DFT results

vdW-DF3-opt2 predicts that CuAuS<sub>4</sub>Cl<sub>2</sub> (#5) has an electron effective mass of 0.39 m_0.
WC gives MgCd<sub>5</sub>S<sub>4</sub>Se<sub>2</sub> (#8) an electron effective mass of 0.13 m_0.
mBJ predicts that Al<sub>3</sub>BSb<sub>3</sub>As (#38) has an electron effective mass of 0.19 m_0.
GGA-PBEsol predicts that Mg<sub>3</sub>BeSeTe<sub>3</sub> (#25) has an electron effective mass of 0.22 m_0.